DFT results

We ran DFT (r2SCAN) on Na3TiF7 (R3m) and found that its static ε<sub>r</sub> is 9.